Computed values

When BiCu2F8 (space group I422, no. 97) is calculated with DFT-r2SCAN, the energy of formation is -1.98 eV/atom.

We ran DFT-r2SCAN on Zr2Zn3Al (space group P6_3/mmc, no. 194) and found that its energy of formation is -0.44 eV/atom.

When Rb4ScSbCl12 (space group P4/mmm) is calculated with r²SCAN+rVV10, the energy of formation is -1.98 eV/atom.

When La4Rh2Sn (space group Cc, no. 9) is calculated with DFT-r2SCAN, the energy of formation is -0.75 eV/atom.